DFT-PBEsol gives a thin (111)-oriented layer of Au₃Cu (thickness ≈ 9 Å, Ni substituted for the outermost Au) a DOS spin polarization near EF of -70.45 % and a largest atomic spin magnetic moment of 0.631 μ_B.